Simulation summary

PBEsol run on Ti5Te4 (space group I4/m, no. 87), Cr on the Ti site (12-fold site), 1-in-15 replacement finished: density of states within about 0.4 eV of the Fermi energy = 0.776 states/eV per atom
HSE06 run on ZrHf2Mg(110) (space group P4mm, no. 99), 8.8 Å thin film (remark: doubtful: it includes the strain energy of another functional's geometry) finished: γ_surf = 1.61 J m-2
PBEsol run on Ga3InSe4Te4 (space group P1, no. 1) finished: average electron effective mass = 0.15 m0
r²SCAN run on NbK3O8 (space group I-42m, no. 121), Rb on the K site (8-fold site), 1-in-12 replacement finished: cell length a = 6.838 angstrom, c lattice constant = 7.795 angstrom, mean distance between the dopant and its 8 nearest neighbours = 2.811 angstrom, ΔV_atom/V_atom = 1.254 %
r²SCAN run on Al6Ru (space group Cmcm, no. 63), Pb on the Al site (site 3 of 3), 1-in-24 replacement finished: substitution energy E_sub = 2.01 eV
PBEsol run on HgAg2GeTe2Se2 (space group P1, no. 1) finished: volume per atom = 28.3 Å³ per atom
r²SCAN run on CuPt2(0001) (space group P63/mmc, no. 194), 6.6 Å thin film finished: workfunction = 5.85 eV
LDA run on Y4Ge2N (space group I4/mmm, no. 139), As on the Ge site, 1-in-10 replacement (remark: doubtful: it includes the strain energy of another functional's geometry) finished: substitution energy E_sub = -0.78 eV
HSE06 run on In2FeSe4(101) (space group I-42m, no. 121), 15.4 Å thin film (remark: doubtful: this k-mesh is coarse for a metal) finished: IP = 6.29 eV
LDA run on MoScO4F (space group C2/m, no. 12) (remark: doubtful) finished: hole effective mass (harmonic mean over directions) = 4.117 m0
HSE06 run on AlIn6P4As3 (space group Cm, no. 8) finished: calculated width of the largest electronic gap close to E_F = 0.965 eV, calculated energy separation between the highest filled and lowest empty states = 0.965 eV
SevenNet-l3i5 (machine-learned potential) run on CrB-type MnB, Cr on the Mn site, 1-in-12 replacement finished: substitution energy E_sub = -0.12 eV